| Compound | Symmetry | System | Method | Remark | Result |
|---|---|---|---|---|---|
| Al vacancy on Al-terminated D513 Cu2Al3(0001) | - | lowest-energy displacement pattern found for the top atoms in the termination's own unit cell | RPBE + transition-state theory with r²SCAN vibrations | the same calculation in r2SCAN missed its lab check on pure metals' adatoms; this form of the face wouldn't be stable in equilibrium | decimal logarithm of the defect diffusivity in cm²/s at 300 °C -6.2; log10 of the surface-layer thickness–diffusivity product for mass transport (δD, cm^3 s^-1), 100 °C, at exact stoichiometry -27.5; log10 of the surface-layer thickness–diffusivity product for mass transport (δD, cm^3 s^-1), 300 °C, at exact stoichiometry -20.9; log10 of the surface-layer thickness–diffusivity product for mass transport (δD, cm^3 s^-1), 400 °C, at exact stoichiometry -19.1 |
| Cu atom adsorbed on the Al/Cu-terminated C2/m-CuAl(201̄) surface | - | ideal cut, cell with β = 125° | RPBE + transition-state theory with r²SCAN vibrations | the same calculation in r2SCAN missed its lab check on pure metals' adatoms; a lower path may exist; a lower form of the defect may exist; another, rearranged cut of this plane is lower; this ideal face wouldn't be stable in equilibrium | log10 D_defect (cm²/s) at 300 °C, ⊥ [01̄0] -12.1 |
| titanium monosilicide | Pnma | titanium–silicon divacancy | PBEsol + transition-state theory with r²SCAN vibrations | the same calculation in r2SCAN missed its lab check on diffusion in compounds | log10 Dd ∥ c (defect diffusivity in cm²/s, T = 300 °C) -17.1 |
| Al vacancy on Al-terminated L12 Al3Sc(110) | - | lowest-energy termination, no surface reconstruction | PBEsol + transition-state theory with r²SCAN vibrations | the same calculation in r2SCAN missed its lab check on pure metals' adatoms | log10 of the defect diffusion coefficient along [001] in cm²/s at 300 °C -9.2; log10 of the surface mass-transport diffusivity δD (cm³/s) at 100 °C along [001], stoichiometric crystal -26.9; log10 of the surface mass-transport diffusivity δD (cm³/s) at 300 °C along [001], stoichiometric crystal -20.8; log10 of the surface mass-transport diffusivity δD (cm³/s) at 400 °C along [001], stoichiometric crystal -19.1 |
| ruthenium silicide (Ru₂Si) | Pnma | ruthenium self-interstitial | r²SCAN + transition-state theory with r²SCAN vibrations | this method missed its lab check on diffusion in compounds; its lowest form is Ru on Si's site plus Si interstitial; a lower path may exist | log10 Dd ∥ a (defect diffusivity in cm²/s, T = 300 °C) -12.0 |
| Al₂Ti intermetallic | Cmmm | titanium vacancy, in the setting with a < b | PBEsol + transition-state theory with r²SCAN vibrations | the same calculation in r2SCAN missed its lab check on diffusion in compounds; a lower path may exist | log10 Dd ∥ c (defect diffusivity in cm²/s, T = 300 °C) -27.5 |
| hafnium monosilicide | Pnma | silicon vacancy | r²SCAN + transition-state theory with r²SCAN vibrations | this method missed its lab check on diffusion in compounds | lg D of the migrating defect in the [010] direction (b axis), D in cm² s⁻¹, 300 °C -11.0 |
| hafnium disilicide | Cmcm | hafnium vacancy | RPBE + transition-state theory with r²SCAN vibrations | the same calculation in r2SCAN missed its lab check on diffusion in compounds; a lower path may exist | log10 Dd ∥ a (defect diffusivity in cm²/s, T = 300 °C) -45.0 |
| lutetium monosilicide | Cmcm | Si–vacancy pair on the Lu sublattice | RPBE + transition-state theory with r²SCAN vibrations | the same calculation in r2SCAN missed its lab check on diffusion in compounds; its lowest form is 2 × Lu vacancy plus Si interstitial; a lower path may exist | log10 Dd ∥ a (defect diffusivity in cm²/s, T = 300 °C) -15.7 |
| Si adatom on the CsCl-type RuSi(210) surface with Si termination | - | lowest-energy termination, no surface reconstruction | PBEsol + transition-state theory with r²SCAN vibrations | the same calculation in r2SCAN missed its lab check on pure metals' adatoms; this ideal face wouldn't be stable in equilibrium | log10 D_defect (cm²/s) at 300 °C, ⊥ [001] -11.1 |
| HfAl intermetallic | Cmcm | hafnium–aluminum divacancy | r²SCAN + transition-state theory with r²SCAN vibrations | this method missed its lab check on diffusion in compounds; a lower path may exist | log10 Dd ∥ c (defect diffusivity in cm²/s, T = 300 °C) -10.0 |
| dinickel silicide | Pnma | Si–vacancy pair on the Ni sublattice | r²SCAN + transition-state theory with r²SCAN vibrations | this method missed its lab check on diffusion in compounds | log10 Dd ∥ c (defect diffusivity in cm²/s, T = 300 °C) -14.6 |
| the Pd vacancy on Pd-terminated Fe2P-type Pd2Si(10-11) | - | ideal cut, lowest-energy termination | RPBE + transition-state theory with r²SCAN vibrations | the same calculation in r2SCAN missed its lab check on pure metals' adatoms; the vibrations may not be converged with the k-points; a lower path may exist; the crystal distorts easily, so it may depend on the cell; may be far off, as the crystal is nearly unstable; the path runs obliquely to this direction | log10 D_defect (cm²/s) at 300 °C, ⊥ [010] -13.6; decimal logarithm of the thickness-weighted surface mass diffusivity δD in cm³/s at 100 °C, across [010], in the stoichiometric crystal -34.2; decimal logarithm of the thickness-weighted surface mass diffusivity δD in cm³/s at 300 °C, across [010], in the stoichiometric crystal -25.5; decimal logarithm of the thickness-weighted surface mass diffusivity δD in cm³/s at 400 °C, across [010], in the stoichiometric crystal -23.1 |
| Al₃Y intermetallic | P6₃/mmc | Al–vacancy pair on the Y sublattice | PBEsol + transition-state theory with r²SCAN vibrations | the same calculation in r2SCAN missed its lab check on diffusion in compounds | log10 Dd ∥ c (defect diffusivity in cm²/s, T = 300 °C) -24.8 |
| yttrium monosilicide | Cmcm | yttrium vacancy | PBEsol + transition-state theory with r²SCAN vibrations | the same calculation in r2SCAN missed its lab check on diffusion in compounds | log10 Dd ∥ a (defect diffusivity in cm²/s, T = 300 °C) -20.3 |
| atomic Al adsorbed on the Al-terminated (001) surface of Al₃Ti (Strukturbericht D0_22) | - | lowest-energy termination, no surface reconstruction | r²SCAN + transition-state theory with r²SCAN vibrations | this method missed its lab check on pure metals' adatoms; uses lower magnetic states in which it wasn't relaxed | decimal logarithm of the defect diffusivity in cm²/s at 300 °C -8.9; log10 of the surface-layer thickness–diffusivity product for mass transport (δD, cm^3 s^-1), 100 °C, at exact stoichiometry -26.7; log10 of the surface-layer thickness–diffusivity product for mass transport (δD, cm^3 s^-1), 300 °C, at exact stoichiometry -20.8; log10 of the surface-layer thickness–diffusivity product for mass transport (δD, cm^3 s^-1), 400 °C, at exact stoichiometry -19.2 |
| dizirconium silicide | I4/mcm | Zr–vacancy pair on the Si sublattice | r²SCAN + transition-state theory with r²SCAN vibrations | this method missed its lab check on diffusion in compounds | log10 Dd ∥ c (defect diffusivity in cm²/s, T = 300 °C) -20.6 |
| palladium monosilicide | Pnma | silicon vacancy | PBEsol + transition-state theory with r²SCAN vibrations | the same calculation in r2SCAN missed its lab check on diffusion in compounds | log10 Dd ∥ c (defect diffusivity in cm²/s, T = 300 °C) -12.1 |
| RhSi | Pnma | interstitial Si | PBEsol + transition-state theory with r²SCAN vibrations | the same calculation in r2SCAN missed its lab check on diffusion in compounds | lg D of the migrating defect in the [010] direction (b axis), D in cm² s⁻¹, 300 °C -6.3 |
| lithium aluminide | Fd3̄m | lithium self-interstitial | r²SCAN + transition-state theory with r²SCAN vibrations | this method missed its lab check on diffusion in compounds; the barrier is too low for transition-state theory | log₁₀ of the defect's own diffusivity (cm²/s, not multiplied by defect concentration) at 300 °C -3.8 |
| Ir surface vacancy at the fcc Ir (111) surface | - | surface reconstruction not considered | PBEsol + transition-state theory with r²SCAN vibrations | the same calculation in r2SCAN missed its lab check on pure metals' adatoms | decimal logarithm of the defect diffusivity in cm²/s at 300 °C -21.6; log10 δD_s (cm³/s) at 100 °C -63.5; log10 δD_s (cm³/s) at 300 °C -44.3; log10 δD_s (cm³/s) at 400 °C -39.0 |
| the Si adatom on Si-terminated C54 TiSi2(111) | - | ideal cut, with a the shortest axis and c the longest | PBEsol + transition-state theory with r²SCAN vibrations | the same calculation in r2SCAN missed its lab check on pure metals' adatoms; another, rearranged cut of this plane is lower; the path runs obliquely to this direction | log10 D_defect (cm²/s) at 300 °C, ⊥ [1̄10] -6.4; decimal logarithm of the thickness-weighted surface mass diffusivity δD in cm³/s at 100 °C, across [1̄10], in the stoichiometric crystal -22.1; decimal logarithm of the thickness-weighted surface mass diffusivity δD in cm³/s at 300 °C, across [1̄10], in the stoichiometric crystal -17.9; decimal logarithm of the thickness-weighted surface mass diffusivity δD in cm³/s at 400 °C, across [1̄10], in the stoichiometric crystal -16.7 |
| zirconium trialuminide | I4/mmm | Al–vacancy pair on the Zr sublattice, ZrAl3 prototype, tI16 | r²SCAN + transition-state theory with r²SCAN vibrations | this method missed its lab check on diffusion in compounds; a lower path may exist; an unusually large prefactor, for which the harmonic approximation is untested | log10 Dd ∥ c (defect diffusivity in cm²/s, T = 300 °C) -43.2 |
| adsorbed Al atom on I4/mmm Al₄Ca(112) with Al termination | - | lowest-energy termination, no surface reconstruction | r²SCAN + transition-state theory with r²SCAN vibrations | this method missed its lab check on pure metals' adatoms | log10 D_defect (cm²/s) at 300 °C, ⊥ [1̄10] -9.4; decimal logarithm of the thickness-weighted surface mass diffusivity δD in cm³/s at 100 °C, across [1̄10], in the stoichiometric crystal -29.4; decimal logarithm of the thickness-weighted surface mass diffusivity δD in cm³/s at 300 °C, across [1̄10], in the stoichiometric crystal -22.4; decimal logarithm of the thickness-weighted surface mass diffusivity δD in cm³/s at 400 °C, across [1̄10], in the stoichiometric crystal -20.4 |